{"formula": "Ca2AlSi", "sg": "Amm2", "xc": "DFT-r2SCAN", "average volume of calcium atoms by Bader partitioning [Å^3]": 15.9, "average volume of aluminum atoms by Bader partitioning [Å^3]": 30.2, "average volume of silicon atoms by Bader partitioning [Å^3]": 42.1}
{"formula": "α-sodium aluminate", "xc": "r2SCAN shifted to the HSE06 gap", "n(E ⊥ c) at 589 nm": 1.66, "refractive index along the c axis at 589 nm": 1.64, "experimental value": "NaAlO2 (Pna21): refractive index 1.566 (at 589 nm)"}